## Al17O21N3 (P1, #1)
DFT-r2SCAN results
energy separation between the two highest valence bands: 0.02 eV